| Formula | Space group | Case | Functional | Remark | Result |
|---|---|---|---|---|---|
| Pb4Ge7C5 | Pm, monoclinic | - | PBEsol | - | density of states within about 0.4 eV of the Fermi energy 0.288 states/eV per atom |
| MnCo4Te6 | R-3, rhombohedral | -2% biaxial strain in the (0001) plane | PBEsol | not the ground state | density of states within about 0.4 eV of the Fermi energy 0.813 states/eV per atom; spin polarization ratio near the Fermi energy -10.73 %; largest atomic spin magnetic moment 2.763 μ_B; strain energy 6.951 meV per atom; average in-plane stress (tensile positive) -2.981 GPa |
| Cu10AlIn | P-62m, hexagonal | -2% biaxial strain in the (0001) plane | rMS-RPBEl | - | density of states within about 0.4 eV of the Fermi energy 0.277 states/eV per atom |
| ZrTiWTe6 | P-31m, trigonal | - | r2SCAN+rVV10 | - | density of states within about 0.4 eV of the Fermi energy 0.475 states/eV per atom; energy relative to the ordered P312 structure -2.160 meV per atom |
| Y2ScZn6Al6 | Fmmm, orthorhombic | +1.2% uniaxial strain along [001] | r²SCAN | - | density of states within about 0.4 eV of the Fermi energy 0.268 states/eV per atom; strain energy 1.205 meV per atom; tension-positive uniaxial stress 1.582 GPa |
| PdNi5Te6Se2 | R3m, rhombohedral | +2% biaxial strain in the (0001) plane, other dimensions held | PBEsol | - | density of states within about 0.4 eV of the Fermi energy 0.627 states/eV per atom; strain energy 9.333 meV per atom; average in-plane stress (tensile positive) 3.584 GPa |
| Ge3Sc2Se3Te3 | R3m, rhombohedral | at 4 GPa | MS-PBEl | - | density of states within about 0.4 eV of the Fermi energy 0.218 states/eV per atom |
| MgNi2Te3 | P6_322, hexagonal | -0.8% biaxial strain in the (0001) plane | PBEsol+SOC | - | density of states within about 0.4 eV of the Fermi energy 0.593 states/eV per atom; strain energy 0.986 meV per atom; average in-plane stress (tensile positive) -0.920 GPa |
| Ag3AlS4 | Pmm2, orthorhombic | - | PBEsol | - | density of states within about 0.4 eV of the Fermi energy 0.601 states/eV per atom; energy relative to the ordered I-42m structure 12.65 meV per atom |
| Mn2Pt10AsP | I4/mmm, tetragonal | no spin | HSE06 | - | density of states within about 0.4 eV of the Fermi energy 0.309 states/eV per atom; total energy relative to the ferromagnetically initialized calculation 4323 meV per Mn atom |
| NaFeH3 | P63/mmc | spins parallel | PBEsol | - | density of states within about 0.4 eV of the Fermi energy 0.417 states/eV per atom; spin polarization ratio near the Fermi energy -55.54 %; largest atomic spin magnetic moment 1.782 μ_B |
| HfZrSn2Se2Te6 | Pm, monoclinic | - | rev-vdW-DF2 | - | density of states within about 0.4 eV of the Fermi energy 0.472 states/eV per atom |
| AuIn2 | Pnma | -1% biaxial strain in the (001) plane | OFR2 | - | density of states within about 0.4 eV of the Fermi energy 0.395 states/eV per atom |
| Cu3AgPb2S4Se2 | P1 | - | PBEsol | - | density of states within about 0.4 eV of the Fermi energy 0.625 states/eV per atom |
| bilayer nickelate La326 | - | - | HSEsol | - | density of states within about 0.4 eV of the Fermi energy 0.157 states/eV per atom |
| Cs2PbCrCl6 | Fm-3m, cubic | no spin | rMS-RPBEl | - | density of states within about 0.4 eV of the Fermi energy 0.825 states/eV per atom |